Simulation summary

Crystal  System  Functional  Remark  Result
amorphous SiO<sub>2</sub> surface bearing 1.4 free OH groups per square nanometer  etch step (*O)SiF3 + H2O(g) → *OH + SiF3(OH)(g) (H2O breaking the last Si-O back bond; once the site has reacted with 2 HF), at the Si that starts bonded to F at 1.56, F at 1.57, F at 1.58 and O at 1.59 Å, whose 1.59 Å bond breaks, 1.45 nm² cell  HSE06-D3(BJ)//r2SCAN+rVV10  one patch of a glass that a learned potential made; one site of one small amorphous model; the surface is metastable, as it has a lower form  calculated E<sub>gap</sub> (thin slab, incl. surface states, before reaction) 6.79 eV; highest occupied level of the slab relative to the vacuum level before reaction -8.91 eV; vacuum-referenced lowest unoccupied eigenvalue of the slab prior to the step -2.13 eV; calculated thin-slab band gap including surface states at the transition state 6.90 eV; calculated electronic band gap of the thin slab model at the end of the step, including surface states, with any evolved gas removed 6.75 eV; slab HOMO energy vs. vacuum after reaction, with any gas-phase product removed -8.75 eV
the reaction ScCp2Cl* → ScCpCl* + (Cp)* on Al/Sc-terminated Al3Sc(111) precovered with 10.3 Sc per nm²  2.03 nm² cell  optB88-vdW//rev-vdW-DF2  the same calculation in rev-vdW-DF2 missed its lab check on clean surfaces' barriers; the program warned about an electronic state; DFT didn't follow the whole path  apparent activation barrier, referenced to the gas-phase reactant -2.99 eV